B2CLaPt2 (No. 139), (100) face, film thickness 7.7 Å / HSE06 / electronic DOS in a window of about ±0.2 eV centered on the Fermi energy: 0.348 states/eV per atom
AuO3Ra2 (No. 71) / PBEsol / electronic DOS in a window of about ±0.2 eV centered on the Fermi energy: 0.074 states/eV per atom / G_Hill: 33.77 GPa / Hill Young's modulus EH: 88.93 GPa / polycrystalline Poisson's ratio ν (Hill average): 0.317 / longitudinal sound speed in the polycrystalline material: 3.547 km s⁻¹ / transverse acoustic velocity vT in polycrystalline form: 1.836 km s⁻¹
BaCaZn (No. 107), (110) face, film thickness 13.6 Å / LDA / electronic DOS in a window of about ±0.2 eV centered on the Fermi energy: 0.864 states/eV per atom
Au4LaY, (101) slab, thickness ≈ 10 Å / HSE06 (remark: doubtful) / electronic DOS in a window of about ±0.2 eV centered on the Fermi energy: 0.392 states/eV per atom